crystal & symmetry & system & theory & result \\
\hline
Ca3SeO6 & R-3 & holes & HSE06+SOC & Seebeck coefficient (1e+18 cm⁻³ doping, 600 K) 818 uV/K; Seebeck coefficient (1e+19 cm⁻³ doping, 600 K) 620 uV/K; Seebeck coefficient (1e+20 cm⁻³ doping, 600 K) 422 uV/K; Seebeck coefficient (1e+21 cm⁻³ doping, 600 K) 225 uV/K \\
CuCdAlTe3 & Cm & - & r2SCAN+rVV10 and r2SCAN & stiffness coefficient c$_{11}$ 89.6 GPa; stiffness coefficient c$_{12}$ 30.4 GPa; stiffness coefficient c$_{13}$ 37.8 GPa; stiffness coefficient c$_{22}$ 85.1 GPa; stiffness coefficient c$_{23}$ 39.7 GPa; stiffness coefficient c$_{33}$ 80.3 GPa \\